Simulation summary

Q: What does transition-state theory with Eckart tunneling on r2SCAN-D4//ωB97X-D3(BJ) give for the gas-phase protolysis InCp + HCOOH → In(HCOO) + CpH (remark: the same calculation in ωB97M-V missed its lab check on rates)?
A: The log10 of the rate constant in cm³ molecule⁻¹ s⁻¹ (100 °C, high-pressure limit) is -17.5, the log10 of the rate constant in cm³ molecule⁻¹ s⁻¹ (200 °C, high-pressure limit) is -16.8, the log10 of the rate constant in cm³ molecule⁻¹ s⁻¹ (300 °C, high-pressure limit) is -16.3 and the log10 of the rate constant in cm³ molecule⁻¹ s⁻¹ (400 °C, high-pressure limit) is -15.9.